With PBE+rVV10L, we obtain for a sheet of TaS2 (two layers, turned 180°, S over S) a calculated band gap of 0.00 eV. With r2SCAN+D3(BJ), we obtain for Ti4Ag2LiCu in P4mm (2 + 2 superlattice) a cell volume per atom of 16.0 Å^3/atom. With LDA, we obtain for ordered Ta<sub>0.5</sub>Nb<sub>0.5</sub>C in P-6m2, No. 187 (remark: doubtful: it includes the strain energy of another functional's geometry) a ΔH<sub>f</sub> of -0.24 eV per atom. With RPBE, we obtain for a sheet of Zn<sub>2</sub>PBr (bilayer, parallel stacking, Br over Br) (remark: doubtful) an E<sub>vac</sub> − E<sub>VBM</sub> of 4.22 eV.